{"compound": "shorted FeCAP made of (001)-oriented Pca21 Hf0.5Zr0.5O2 and W(110) electrodes", "system": "8 cation planes thick, ordered alloy, bcc W strained to fit the film, abrupt single-domain model, polarization counted from cubic fluorite, with 1/2 O added and 1/2 H added for each outermost cation at its top interface, polarized away from the top interface", "method": "RPBE on r²SCAN+rVV10 geometries", "remark": "not checked against measurements", "internal electric field along the film normal (positive along the polarization) [MV/cm]": 1.2}
{"compound": "(001)-oriented SrRuO3/P4mm-BaTiO3/SrRuO3 heterostructure with SrO-terminated electrodes under short-circuit boundary conditions", "system": "17-cation-layer film, TiO2 termination, SrRuO3 (cubic perovskite) strained to the film lattice, abrupt monodomain model", "method": "TASK on r²SCAN+rVV10 geometries", "remark": "not checked against measurements", "internal electric field along the film normal (positive along the polarization) [MV/cm]": -2.5}